Computed values

Pt3Ir5Mo (Imm2), (011) surface plane
functional: DFT (r2SCAN)
surface energy: 2.37 J/m²

HgNa4Te2 (P4/mmm), (100) surface plane
functional: DFT (r2SCAN)
surface energy: 0.25 J/m²

SmPt2Ge2 (P4/nmm), (101) surface
functional: DFT (r2SCAN)
surface energy: 1.20 J/m²

Co2FeHf (P4/mmm), (101) surface plane
functional: DFT (r2SCAN)
surface energy: 2.46 J/m²

WMgN2 (R3m), (01-15) surface plane
functional: DFT (r2SCAN)
remark: may be polar
surface energy: 2.80 J/m²

SnSiO3 (P21/c), (100) surface plane
functional: DFT (r2SCAN)
surface energy: 0.36 J/m²

CuYF4 (I41/a), (103) surface plane
functional: DFT (r2SCAN)
remark: perhaps lowered by a distortion
surface energy: 0.40 J/m²

Sc3AsS3 (P41), (210) surface plane
functional: DFT (r2SCAN)
surface energy: 0.67 J/m²